First-principles data

PBE gives ordered Mg0.25Zn0.75Se [No. 156] a hole eff. mass (directional harmonic avg.) of 0.290 m_e.
PBEsol gives ordered Ge0.0625Si0.9375 [No. 156] (remark: doubtful: the gap is so narrow that the bands may be inverted) a hole eff. mass (directional harmonic avg.) of 0.248 m_e.